compound  symmetry  functional  electron effective mass [electron masses]
monoclinic Al2Ag2Se3Te  C2  PBEsol  0.12